First-principles data

Crystal	Symmetry	System	Theory	Remark	Result
Ba$_{4}$BiSb (barium bismuth antimonide)	I4mm, no. 107	-	DFT (PBE)	-	lattice constant a 5.331 Å; lattice constant c 19.17 Å; density 5.363 g/cm³; mean distance to the nearest neighbour 3.603 Å; shortest distance between two atoms 3.560 Å
ZrAgGe (zirconium silver germanide)	I4/mmm, no. 139	(001) surface, 21.5 Å slab	DFT (PBEsol)	-	work function 3.60 eV
Co-Al compound CoAl$_{2}$	P$\bar{3}$m1, no. 164	-	MACE-MPA-0 (machine-learned potential)	-	volume 13.5 Å³/atom
SbGaSe2Te	-	sheet	r²SCAN+rVV10	-	computed band gap 0.21 eV
C2/c clinoferrosilite (ferrous metasilicate)	-	(001) surface, 5.0 Å slab	DFT (PBE)	-	mean distance to the nearest neighbour 1.712 Å; distance between the film's outermost nuclei 3.358 Å; shortest distance between two atoms 1.626 Å
HfSnSiGeO$_{8}$	Imm2, no. 44	-	vdW-DF-cx	doubtful: it includes the strain energy of another functional's geometry	energy of mixing from Sn2SiGeO8 and Hf2SiGeO8 in the Immm structure 9.280 meV/atom
silicon carbide (SiC)	P3m1, no. 156	Sb$_\text{Si}$ (site 3 of 5), 1-in-20 replacement	DFT (PBEsol)	doubtful: it includes the strain energy of another functional's geometry	substitution energy 4.44 eV
LiCuHgI4	P222	-	PBE0	-	computed band gap 2.12 eV